Task: estimate the r²SCAN result for B segregated at the Σ3 (111)[1-10] symmetric tilt grain boundary in fcc Cu (solute concentration at the boundary of 1 atom/0.66 nm²) (remark: not checked against measurements).
Answer: interstitial free-surface segregation energy relative to bulk Cu, solute left where the cleavage places it (negative when bound) -0.36 eV